Computed values

An Al atom (in C4H10Al; bonded to 2 C, and to N and Ti of the surface) of the adsorbed product of the step AlEt3 → AlEt2* + Et* on bare TiN(100) (coverage 0.86 per nm²) was studied in r²SCAN+rVV10 (remark: the product may have lower forms), where its minimum Al–C bond length equals 2.00 Å, its longest Al-C bond distance equals 2.01 Å, its aluminum–nitrogen bond distance to the surface equals 1.92 Å, its aluminum–titanium bond distance to the surface equals 2.70 Å and its vertical position with respect to the top non-H surface atom prior to adsorption equals 1.9 Å.